Calculations on a surface Hf atom (bonded to 6 O, and to F of the adsorbate; 1.9 Å below the adsorbate-free surface's top heavy atom) beside intact adsorbed SF6 on hydroxylated monoclinic HfO2(-111), with 2.3 terminal OH and 2.3 bridging OH per nm² (coverage 0.76 per nm²) with HSE06 ΔSCF on r2SCAN+rVV10 geometries (remark: its lab check passed, but had no case like this; its calibration, in a metal, may not carry over; less sure for a transition metal in a compound) yield a core-level Hf 4f7/2 binding energy (from the vacuum level of the adsorbate-free surface, calibrated to one measured line) of 21.23 eV. Calculations on the electron-induced heterolytic cleavage NbOCl₂ → NbCl₂⁺ + O⁻ in the gas phase with CCSD(T)//ωB97X-D3(BJ) (remark: not checked against measurements; some of this molecule's thresholds have a large triples correction) yield a thermochemical threshold energy at 0 K of 14.19 eV. Calculations on a C atom (in C5H2F6O2; bonded to O and 2 C, and to C of the surface) of reacted hexafluoroacetylacetone (enol) (turned into C6H5F6O2 (with CH3 from the slab, on Si)) on amorphous SiO2 with 4.1 Si-CH3 per nm² (coverage 0.69 per nm²) with r2SCAN ΔSCF on r2SCAN+rVV10 geometries (remark: not checked against measurements; one small patch, and a learned potential made the glass; other products may be lower) yield a core-level C 1s binding-energy shift (relative to C bonded to O and 2 C in gaseous Hhfac, 1.23, 1.43 and 1.54 Å from its heavy neighbours) of -1.53 eV, an initial-state part of the C 1s shift (relative to C bonded to O and 2 C in gaseous Hhfac, 1.23, 1.43 and 1.54 Å from its heavy neighbours) of -0.74 eV and a final-state (screening) part of the C 1s shift (relative to C bonded to O and 2 C in gaseous Hhfac, 1.23, 1.43 and 1.54 Å from its heavy neighbours) of -0.79 eV. With rev-vdW-DF2, we obtain for an ordered monolayer of the amine C12H27N (R-NH2 → RNH2*, R = dodecyl) on ZrO₂(1̄11) (monoclinic, clean surface) (Γ = 2.25 molecules nm⁻², 1/cell) (remark: this kind of calculation missed its lab check; such tilts were far too large) a tilt of the tails from the surface normal of 67 degrees. With HSE06 on r2SCAN+rVV10 geometries, we obtain for In-doped rocksalt AlN with 4.17% of the cation sites substituted (stress-free, Al₄₆In₂N₄₈ SQS supercell, one configuration) (remark: the same calculation in r2SCAN+rVV10 missed its lab check) an energy relative to the wurtzite phase of 350.6 meV per formula unit. With HSE06, we obtain for titanium atom replacing tungsten in a free-standing 2H-WS₂ monolayer (remark: the spin is unsure; such sites, shapes and spins missed their lab check) a net spin moment (charge +1) of 1 μB. With CCSD(T)//ωB97X-D3(BJ), we obtain for the reaction MoHCl₂(g) + e⁻ → MoCl₂(g) + H⁻(g) (remark: not checked against measurements) a thermochemical threshold energy at 0 K of 1.74 eV. With RPBE//r2SCAN+rVV10, we obtain for the reaction Al* + F* + HCl(g) → AlCl* + HF(g) at the added Al atom (originally bonded to 5 F) on α-AlF₃ (011̄2) surface with one additional AlF₃ unit on it (1.92 nm² surface cell) (remark: not checked against measurements) a reaction energy of the ligand's uptake of 0.30 eV.